Calculated properties

crystal & symmetry & expt. & method & remark & enthalpy of formation [eV per atom] \\
\hline
cubic Zr$_{2}$RuRh & Fm$\bar{3}$m & - & SCAN & - & -0.81 \\
cotunnite-type calcium hydride & - & formation enthalpy = -45.1 kcal/mol (orthorhombic, C29 type) & LDA & - & -0.75 \\
cubic Cu$_{8}$Se$_{3}$O & F$\bar{4}$3m & - & HSE06 & - & -0.15 \\
BeHgS2 & P-4m2 & - & HSE06 & doubtful: it includes the strain energy of another functional's geometry & -0.60 \\
hexagonal ordered Cs$_{2}$RbP$_{0.5}$As$_{0.5}$ & P$\bar{6}$m2 & - & r2SCAN+SOC & - & -0.37 \\
CaAuAg & Imm2 & - & LDA & - & -0.51 \\
rhombohedral ZrTi$_{2}$TaN$_{4}$ & R3m & - & PET-OMAD-S (machine-learned potential) & - & -1.75 \\
Zr2Nb2CoIrSi4 & C222 & - & PBEsol & - & -0.55 \\
tetragonal ordered Sr$_{0.5}$Ca$_{0.5}$TiN$_{2}$ & P4mm & - & PBEsol & - & -1.53 \\
Cd2Mg2S3Se & Pmm2 & - & AM05 & - & -0.93 \\
tetragonal VFe$_{2}$Cu & I$\bar{4}$m2 & - & MACE-MPA-0 (machine-learned potential) & - & 0.04 \\
trigonal ordered PtTe$_{1.5}$S$_{0.5}$ & P$\bar{3}$m1 & - & r2SCAN+D3(BJ) & - & -0.40 \\
trigonal SbNO & P3$_{2}$ & - & r²SCAN & doubtful: two programs disagree under PBEsol & -0.08 \\
tetragonal Cd$_{4}$SnS$_{5}$ & I4/mmm & - & r²SCAN & - & -0.67 \\
hexagonal BaRuTe & P$\bar{6}$m2 & - & r2SCAN+rVV10 & doubtful: it includes the strain energy of another functional's geometry & -0.51 \\
rhombohedral Ge$_{3}$ScGaTe$_{6}$ & R3m & - & HSE06 & doubtful: it includes the strain energy of another functional's geometry & -0.39 \\
monoclinic ordered Cd$_{0.75}$Hg$_{0.25}$S$_{0.75}$Te$_{0.25}$ & Pc & - & r²SCAN & - & -0.61 \\
CuAu2AsSe4 & I-42m & - & TM & - & 0.16 \\
orthorhombic Ca$_{4}$MgTe$_{5}$ & Immm & - & PBEsol+D3 & doubtful: it includes the strain energy of another functional's geometry & -1.48 \\
trigonal LiHgBiF$_{6}$ & P3 & - & AM05 & doubtful: it includes the strain energy of another functional's geometry & -2.11 \\
InGa2NAs2 & Cm & - & PET-OMat-S (machine-learned potential) & - & -0.14 \\
NaLi2YP2 & P-3m1 & - & r²SCAN & - & -1.08 \\
YAgZnAl2 & I4mm & - & PBEsol & - & -0.39 \\
monoclinic ordered Sr$_{0.5}$Ca$_{0.5}$Mg$_{2}$PAs & Cm & - & vdW-DF & - & -1.09 \\
orthorhombic HfVTi$_{2}$N$_{4}$ & Cmmm & - & TM & - & -1.65 \\
tetragonal ordered Al$_{0.5}$Ga$_{0.5}$Pt & I4/mmm & - & r²SCAN & - & -0.73 \\
tetragonal BaCdPt$_{2}$Al & I$\bar{4}$m2 & - & AM05 & - & -0.59 \\
cubic ZnAu$_{3}$ & Pm$\bar{3}$m & - & MS2 & - & -0.14 \\
tetragonal InBi$_{2}$O$_{4}$Br & P4/mmm & - & MACE-MPA-0 (machine-learned potential) & - & -1.47 \\
tetragonal Na$_{2}$HgTe$_{2}$ & I4/mmm & - & MACE-MPA-0 (machine-learned potential) & - & -0.62 \\
LaRu2Si2N & I4/mmm & - & vdW-DF3-opt1 & - & -0.96 \\
tetragonal CaLuRh$_{2}$ & P4/mmm & - & r²SCAN & - & -0.71 \\